Calculated properties

PbGe3Te8 [#89] / optB86b-vdW (remark: doubtful: it includes the strain energy of another functional's geometry) / mixing energy relative to PbTe2 and GeTe2 in the I4/mcm structure: 6.882 meV/atom